Compound  Theory  Remark  Reaction energy (each species adsorbed separately) [eV]
the reaction C2H6* → 2 CH3* on Ir(211)  r²SCAN+rVV10//rev-vdW-DF2  not checked against measurements  -1.01
AlH(CH₃)₂* + TaCl₅* -> AlH(CH₃)₂Cl* + TaCl₄* on Al-terminated Al₃Ta (110)  optB88-vdW//rev-vdW-DF2  this method puts whole depositions too far uphill; the program warned about an electronic state  -0.91